the cesium silicide CsSi in I4_1/acd (+2.25% (100) biaxial strain, out-of-plane dimension fixed) was studied in DFT-PBEsol, where its directionally averaged hole effective mass (harmonic mean) equals 1.257 m_e, its E_strain equals 3.822 meV/atom and its direction-averaged in-plane stress σip (positive for tension) equals 0.746 GPa.
ClMg2N in R-3m (strained +4.5% in shear between [11-20] and [1-100]) was studied in DFT-PBEsol (remark: doubtful), where its directionally averaged hole effective mass (harmonic mean) equals 0.660 m_e.
Hf3N8Si3 in R3 was studied in DFT-PBEsol, where its directionally averaged hole effective mass (harmonic mean) equals 1.405 m_e.
GeN8Si3Sn2 in Pm (under biaxial strain of +2.25% in the (001) plane) was studied in DFT-PBEsol (remark: doubtful), where its directionally averaged hole effective mass (harmonic mean) equals 2.154 m_e.
ScZnAlO4 in R3m (-3.6% biaxial strain in the (0001) plane) was studied in PW91 (remark: doubtful), where its directionally averaged hole effective mass (harmonic mean) equals 1.918 m_e.
Within PBE+D3(BJ), Mo2S3Te in P3m1 (-4.5% (0001) biaxial strain, out-of-plane dimension fixed) (remark: doubtful: the gap is so narrow that the bands may be inverted) is found to have a directionally averaged hole effective mass (harmonic mean) of 0.690 m_e.
Al4SbAs3 in P-43m was studied in DFT-PBEsol, where its directionally averaged hole effective mass (harmonic mean) equals 0.197 m_e, its polycrystalline shear modulus in the Voigt-Reuss-Hill approximation equals 36.05 GPa, its isotropic Young's modulus in the Voigt–Reuss–Hill (VRH) scheme equals 91.60 GPa, its stiffness matrix element C11 equals 99.46 GPa and its stiffness matrix element C12 equals 50.08 GPa.
Within DFT-PBE, cubic CsO4Cl in F-43m (+0.5% uniaxial strain along [110]) (remark: doubtful) is found to have a directionally averaged hole effective mass (harmonic mean) of 4.259 m_e.
chalcopyrite MgN2Si in I-42d (uniaxial [001] strain of +1%, laterally clamped) was studied in revPBE (remark: doubtful: the differences between the cells may be largely numerical noise or rounding), where its directionally averaged hole effective mass (harmonic mean) equals 1.484 m_e.
the bismuth iron aluminum oxide Bi2FeAlO6 in R3 (+3% [0001] uniaxial strain) was studied in PW91 (remark: doubtful), where its directionally averaged hole effective mass (harmonic mean) equals 4.938 m_e.
Within DFT (r2SCAN), the lead tin sulfide PbSnS2 in P3m1 is found to have a directionally averaged hole effective mass (harmonic mean) of 0.263 m_e.
CuBiO2 in P3m1 was studied in mBJ (remark: doubtful), where its directionally averaged hole effective mass (harmonic mean) equals 3.490 m_e.